Li2ZnGeS4 [No. 5] | DFT (PBEsol) | a-axis length 7.860 angstrom | b-axis lattice constant 10.18 angstrom | lattice constant c 5.558 angstrom | density 2.958 g/cm3 | ⟨d_NN⟩ 2.285 angstrom | average bond length from Ge to its 4 closest atoms 2.226 angstrom; vs experimental value: Li2ZnGeS4 (α, orthorhombic): density = 2.922 g/cm³ (X-ray density)
NbS3-I [P-1], Cd substituting for Nb (site 1 of 2), 1 in 8 | r²SCAN+D3(BJ) | a-axis length 5.009 angstrom | b-axis lattice constant 6.898 angstrom | lattice constant c 9.089 angstrom | average bond length at the dopant site (8 nearest neighbors) 2.728 angstrom | per-atom volume change ΔV/V_0 2.193 %
ZrTi2Al5 [No. 12] | r2SCAN meta-GGA | a-axis length 5.658 angstrom | b-axis lattice constant 5.658 angstrom | lattice constant c 8.772 angstrom
ordered Sn0.125Ge0.625Si0.25 [No. 38] | r2SCAN meta-GGA | a-axis length 4.041 angstrom | b-axis lattice constant 8.126 angstrom | lattice constant c 11.47 angstrom